| compound | space group | system | method | remark | total spin magnetic moment of the cell [μB] | largest local spin magnetic moment μ_spin [μB] |
|---|---|---|---|---|---|---|
| α-nickel molybdate | - | Fe(Ni) center (site 2 of 2), sublattice concentration 1/4 | GGA-PBEsol | - | 10 | 3.461 |
| Ca2MnAlO5 | #8 | Si(Al) center, sublattice concentration 1/4 | HSE | - | 17 | 3.718 |
| ZrPdSi | #62 | vanadium at the Zr position, sublattice concentration 1/8 | r²SCAN | - | 0.952 | 1.663 |
| K3TaNb2O9 | #6 | N(O) center (site 3 of 9), sublattice concentration 1/18 | DFT-LDA | - | 1 | 0.629 |
| cesium hydride | #187 | Ba(Cs) center, sublattice concentration 1/18 | WC | doubtful | 0.271 | 0.007 |
| strontium metasilicate | #221 | Rh(Sr) center, sublattice concentration 1/8 | TASK | - | 3 | 2.465 |
| silver gallium sulfide | #33 | Cl(S) center (site 2 of 2), sublattice concentration 1/16 | DFT-LDA | - | 0.926 | 0.424 |
| In5Ga3P3As5 | Pmm2 | neutral As vacancy (site 4 of 4), 32-atom cell | DSH | doubtful | 0.500 | 0.058 |